{"compound": "magnesium zinc oxide (Mg3Zn4O7)", "space_group": "Cm, No. 8", "system": "Cm site ordering, fraction of unlike pairs = 43%", "method": "r²SCAN", "energy relative to the Cm order with 48% unlike pairs [meV/atom]": 0.769}
{"compound": "In2TeSe", "space_group": "Cm, No. 8", "method": "MACE-MPA-0+D3(BJ) (machine-learned potential)", "energy relative to the Cm order with 48% unlike pairs [meV/atom]": 8.130}